| Formula | Space group | Case | Method | Relative energy taking the R-3m atomic ordering with 40% unlike-species pairs as zero [meV per atom] |
|---|---|---|---|---|
| GeBi2Te4 | R3m | R3m order with 20% unlike pairs | GFN1-xTB (tight binding) | -33.63 |